Calculated properties

Crystal; Method; Remark; Result
cubic LaPd₃(110) on monoclinic Co₂Al₉(001); r2SCAN+rVV10; -; "work of separation 3.68 J/m²; shortest distance across 2.42 Å; contact potential -0.253 eV"
trigonal Mg₃Sb₂(0001) on hexagonal MoTe₂(0001); r2SCAN+rVV10; -; "work of separation 0.365 J/m²; shortest distance across 3.05 Å; interface dipole -0.245 eV"
α-Al(100) on tetragonal Zr₂Ni(110); r2SCAN+rVV10; -; "work of separation 3.35 J/m²; shortest distance across 2.63 Å; contact potential 0.854 eV"
α-Al(110) on tetragonal PbTiO₃(100); r2SCAN+rVV10; this method failed a lab check: work of separation; work of separation 1.33 J/m²